1. Si(110) with every atop Si site capped by one H atom, ordered monolayer of the alkyne C14H26 (Si-H* + R-C≡CH → Si-CH=CHR*, R = dodecyl), 3.19 molecules per nm², 2 per cell: rev-vdW-DF2 (remark: this kind of calculation missed its lab check; such tilts were far too large) mean θ_tilt (tail axis to surface normal) 56.5 degrees
2. pristine TiN(100), ordered monolayer of the carboxylic acid C12H22O2 (R-COOH → RCOO* + ½ H2, R = undec-10-enyl), 4.48 molecules per nm², 2 per cell: rev-vdW-DF2 (remark: this kind of calculation missed its lab check; such tilts were far too large) mean θ_tilt (tail axis to surface normal) 37.5 degrees
3. bare tetragonal SrTiO3(001), SrO-ended, ordered monolayer of C6H6O (R-OH → RO* + H*, R = phenyl, H* on a surface anion), 4.95 molecules per nm², 3 per cell: rev-vdW-DF2 (remark: this kind of calculation missed its lab check; such tilts were far too large) mean θ_tilt (tail axis to surface normal) 16 degrees
4. pristine (110) facet of Ta, ordered monolayer of the amine C10H6F17N (R-NH2 → RNH2*, R = 1H,1H,2H,2H-perfluorodecyl), 3.72 molecules per nm², 2 per cell: rev-vdW-DF2 (remark: this kind of calculation missed its lab check; such tilts were far too large) mean θ_tilt (tail axis to surface normal) 20.5 degrees
5. pristine (111) facet of Rh, ordered monolayer of the phosphonic acid C10H6F17O3P (R-PO(OH)2 → RPO3H* + ½ H2, R = 1H,1H,2H,2H-perfluorodecyl), 3.22 molecules per nm², 2 per cell: rev-vdW-DF2 (remark: this kind of calculation missed its lab check; such tilts were far too large) mean θ_tilt (tail axis to surface normal) 39 degrees